At the DFT-PBE level, the (010) surface of monoclinic ZrO2 [P21/c] (7.9 Å film) shows an ionization potential (IP) of 3.72 eV. According to DFT (LDA), ordered WSe1.5Te0.5 [Pmn21, no. 31] has a computed width of the largest electronic gap close to E_F of 0.775 eV and a computed HOMO-LUMO energy gap ΔE_HL of 0.775 eV. According to PBE+D3(BJ), a sheet of Ga3SeS2 [C2/m] (1 layer) has a mean NN distance of 2.382 Å, a thickness between the outermost atoms of 4.945 Å, a cell length a of 3.676 Å and a b of 19.06 Å. At the DFT-PBEsol level, luzonite Al0.25Ga0.75As [P-43m, no. 215] shows a mass per unit volume of 4.889 g/cm^3, a mean NN distance of 2.454 Å, a cell length a of 5.667 Å and an avg. distance from As to its 4 NNs of 2.454 Å. According to PET-MAD-S 1.6 (machine-learned potential), AsBaPRh2 [I4mm, no. 107] has a Hill shear modulus of 39.55 GPa, an E_Hill of 101.0 GPa, a C11 of 155.6 GPa, a C12 of 44.80 GPa, a C13 of 44.68 GPa and a C33 of 106.9 GPa. At the vdW-DF level, a (0001) slab of MnZn3 [P63/mmc, no. 194] (d_slab = 4.3 Å) shows a computed band gap of 0.00 eV. According to DFT-PBE, a (100) slab of As2Ir2La [P4/nmm, no. 129] (d_slab = 4.3 Å) has a mean NN distance of 2.550 Å, a geometric slab thickness excluding atomic radii of 2.829 Å and a shortest interatomic distance of 2.474 Å. At the DFT-PBEsol level, a (010) slab of Ag2BaSe4Sn [I222, no. 23] (d_slab = 3.7 Å) shows an electron affinity (EA) of 3.86 eV. At the DFT-PBEsol level, MgSe4Sr3 [Pm-3m, no. 221] (remark: doubtful) shows an orientationally averaged electronic relative permittivity ε_r,∞ of 6.438 and a static refractive index n(0) averaged over directions of 2.537. At the rev-vdW-DF2 level, a two-dimensional structure of CdMoO6Te [P-421m, no. 113] (2 ML) shows an electron affinity (EA) of 5.17 eV. At the DFT (LDA) level, ordered MoTe1.5S0.5 [Cm, no. 8] shows a computed band gap of 0.61 eV. At the DFT-PBE level, a neutral La interstitial in rock-salt LaSe [Fm-3m] (32-atom cell) shows an electronic density of states near the Fermi level (within about 0.4 eV) of 0.635 states/eV per atom.